r2SCAN gives intermetallic Ba8IrPt2 (No. 12) a DOS at the Fermi level (SOC included) of 0.67 per eV per atom. r2SCAN predicts that intermetallic Co3IrGa4 (No. 139) has a DOS at the Fermi level (SOC included) of 0.27 per eV per atom. r2SCAN gives intermetallic InGa3Sn2 (No. 63) a DOS at the Fermi level (SOC included) of 0.41 per eV per atom. r2SCAN gives Sr2Au2Al (C2/c) a DOS at the Fermi level (SOC included) of 0.59 per eV per atom. r2SCAN predicts that intermetallic Hf3Co2IrGa3 (No. 189) has a DOS at the Fermi level (SOC included) of 0.63 per eV per atom. r²SCAN+rVV10 gives nickel palladium telluride (Ni3PdTe8) (No. 12) a DOS at the Fermi level (SOC included) of 0.47 per eV per atom. r2SCAN predicts that intermetallic VNi6Pt2 (No. 12) has a DOS at the Fermi level (SOC included) of 0.92 per eV per atom and an atomisation energy per atom including spin-orbit effects of 4.89 eV atom⁻¹. r2SCAN gives calcium iridium copper silicide (Ca2Ir3CuSi4) (No. 115) a DOS at the Fermi level (SOC included) of 0.51 per eV per atom and an atomisation energy per atom including spin-orbit effects of 5.36 eV atom⁻¹.